Formula	System	Theory	Remark	Result
a-HfO<sub>2</sub> with an OH site density of 6.7 sites/nm²	reaction BuPO3H2 → O2P(OH)Bu* + H* (by O-H scission; BuPO3H2 = butylphosphonic acid), in-plane cell area 1.19 nm², pressure of the gas 10 Pa	transition-state theory on ωB97M-V//r2SCAN+rVV10	r2SCAN+rVV10 missed its lab check on sticking probabilities; a lower path may exist; one patch of a glass that a learned potential made; with estimated vibrations	log10(k/s⁻¹) from the adsorbed state at 250 °C 12.7
clean Si(001)-2×1, strained by −1.5% in its plane	reaction SiHCl3(g) → SiHCl2* + Cl* (dissociative adsorption; the two halves go to the two atoms of one dimer) at whichever two nearby dimer atoms give the lowest path (bare Si and bare Si), 2.29 nm² cell	transition-state theory on rev-vdW-DF2//r2SCAN+rVV10	r2SCAN+rVV10 missed its lab check on barriers	lg(k/s⁻¹), adsorbed state → TS, at 800 °C 11.0; lg(k/s⁻¹), adsorbed state → TS, at 1000 °C 11.1